Simulation summary

Q: What does r²SCAN with HSE06 band edges give for the B interstitial in zinc-blende SiC (remark: a lower state may be missing)?
A: The highest stable charge q is 3 e and the lower end of the stable charge-state range is 0.00 e.

Q: What does r²SCAN+rVV10 with HSE06 band edges give for a B substitutional on S in 2H-WS₂?
A: The highest stable charge q is 0.00 e and the lower end of the stable charge-state range is -1 e.

Q: What does r²SCAN+rVV10 with HSE06 band edges give for a Ge substitutional on S in molybdenite (MoS₂) (P6₃/mmc) (remark: a further charge may be stable)?
A: The highest stable charge q is 0.00 e and the lower end of the stable charge-state range is -2 e.

Task: estimate the r²SCAN with HSE06 band edges result for W on Li's site in ferroelectric LiTaO3 (R3c) (remark: a further charge may be stable).
Answer: highest stable charge q 5 e and lower end of the stable charge-state range -1 e

Task: estimate the r²SCAN with HSE06 band edges result for a Ti substitutional on Zr in monoclinic ordered Hf₀.₅Zr₀.₅O₂ (P2₁) (chemically ordered alloy) (remark: the carriers may be the host's own; a charge may not be stable; this method missed its lab check).
Answer: highest stable charge q 2 e

Task: estimate the HSE result for a Rh substitutional on Si in tetragonal ordered Ge₀.₂₅Si₀.₇₅ (P4̄m2) (chemically ordered alloy, 1c position with a first shell of 4 Si at a mean radius of 2.36 Å) (remark: this method missed its lab check).
Answer: highest stable charge q 1 e and lower end of the stable charge-state range -1 e

Task: estimate the r²SCAN with HSE06 band edges result for a Br substitutional on O in rutile (TiO₂) (remark: a further charge may be stable; this method missed its lab check).
Answer: highest stable charge q 1 e and lower end of the stable charge-state range 0.00 e

Q: What does HSE give for the Li interstitial in beta-MoSi₂ (remark: a lower state may be missing; this method missed its lab check)?
A: The highest stable charge q is 1 e and the lower end of the stable charge-state range is 0.00 e.

Task: estimate the DD-RSH-CAM result for an Ir substitutional on Zr in zircon (ZrSiO₄) (remark: a further charge may be stable).
Answer: highest stable charge q 2 e and lower end of the stable charge-state range -3 e

Task: estimate the DD-RSH-CAM result for W on Zn's site in ZnTe (F-43m).
Answer: highest stable charge q 2 e

Q: What does HSE give for the Ni interstitial in c-BN (remark: a lower state may be missing; this method missed its lab check)?
A: The highest stable charge q is 2 e.

Task: estimate the DD-RSH-CAM result for a Sr substitutional on La in A-La₂O₃ (remark: this method missed its lab check).
Answer: highest stable charge q 2 e and lower end of the stable charge-state range -1 e

Task: estimate the r²SCAN+rVV10 with HSE06 band edges result for an As substitutional on Ge in triclinic ordered GeSe₀.₇₅S₀.₂₅ (P1̄) (ordered alloy, Wyckoff position 2i with 1 S and 2 Se neighbors at an average distance of 2.53 Å) (remark: this method missed its lab check).
Answer: highest stable charge q 1 e and lower end of the stable charge-state range -1 e

Q: What does DD-RSH-CAM give for the Pt interstitial in periclase (MgO) (remark: a lower state may be missing; the guest may have taken a host atom's site; a further charge may be stable; this method missed its lab check)?
A: The highest stable charge q is 4 e.

Task: estimate the r²SCAN with HSE06 band edges result for the Au interstitial in diamond-cubic Ge (Fd3̄m) (remark: a lower state may be missing; this method missed its lab check).
Answer: highest stable charge q 1 e

Q: What does DD-RSH-CAM give for a Mo substitutional on Zr in ferroelectric orthorhombic ZrO₂ (remark: a further charge may be stable)?
A: The highest stable charge q is 2 e.

Q: What does HSE give for a Mn substitutional on Ta in B-Ta₂O₅ (remark: the carriers may be the host's own; a charge may not be stable; this method missed its lab check)?
A: The highest stable charge q is 2 e.

Q: What does HSE give for a Mg substitutional on B in cubic BAs (remark: a further charge may be stable; not checked against measurements)?
A: The highest stable charge q is 0.00 e and the lower end of the stable charge-state range is -1 e.

Task: estimate the HSE result for W-site Cu in free-standing 2H-WSe₂ single layer.
Answer: highest accessible stable charge state q 1 e and lowest accessible stable charge state q -1 e

Q: What does DD-RSH-CAM give for the Mn interstitial in cubic diamond (C) (remark: a lower state may be missing; this method missed its lab check)?
A: The highest stable charge q is 1 e and the lower end of the stable charge-state range is -1 e.